Computed values

r²SCAN gives rhombohedral LuInN₂ [#166] a volume of 13.0 Å³/atom. r²SCAN predicts that monoclinic Mo₂Al₃Si [#5] has a density of 5.69 g/cm³, an energy above competing phases of 83 meV/atom, a cohesive energy of 4.76 eV/atom and a states at Fermi level of 0.34 per eV per atom. HSE06+D3 predicts that orthorhombic Sr₃Fe₂O₅ [#71] has a net moment of 0.00 μB/atom. HSE gives tetragonal CsAuF₂ [#140] an energy of formation of -1.74 eV/atom. r²SCAN+U gives cubic CuFe₅O₈ [#216] a density of 5.21 g/cm³ and an energy above competing phases of 56 meV/atom. LDA+U gives orthorhombic copper dichloride (CuCl₂) [#58] a twist of the spin spiral, by the generalised Bloch theorem of 234 ° per nm. GGA-PBE gives orthorhombic Be(H₂PO₂)(OH) [#24] an energy of formation of -1.42 eV/atom. r²SCAN predicts that Sr2CoO4 [I4/mmm] has a volume of 12.8 Å³/atom.